First-principles data

La substituting for Hf paired with an O vacancy at the 180° domain wall on (010) in polar orthorhombic (Pca2₁) HfO2, sign change of the tetragonal order parameter at a locally Pbca wall, polar sheets in register, charge +1 defect at (x, y, z) = (0, 0, 0) and (-0.25, -0.25, -0.25) of the nonpolar parent cell, 3-fold O site, one such defect every 53 Å² of wall | r²SCAN+rVV10 (remark: the defect changes its form as the wall passes) | shortest bond length of La at its most favorable position at the domain wall: 2.31 Å | Q_B(La), lowest-energy site at the wall: 2.15 e | shortest lanthanum bond in the energetically preferred domain: 2.32 Å | Bader charge on La in the energetically favored domain: 2.15 e
the aqueous oxidation of the Si-Si bond of Si(OH)3-SiH3 (a cluster model of silicon) by Br2, 3 further explicit waters, etchant at 1 mol/L, one-step oxidation | ωB97M-V/SMD//B3LYP-D4 (remark: this method missed its lab check) | Gibbs energy of the transition state relative to the separated reactants (2 Si-Br bonds form, Si-Si breaks and Br-Br breaks, 25 °C): 82.7 kJ/mol | ΔG of the product complex vs. separated reactants (25 °C): -342.2 kJ/mol
gaseous Ir(NH3), name: ammineiridium | ωB97X-D3(BJ) | Ir–N distance: 2.007 Å
alpha-germanium(II) selenide (Pnma, No. 62), Sn_Ge defect | r²SCAN+rVV10 | QTAIM charge of the Sn atom with the defect in the 0 charge state: 0.91 e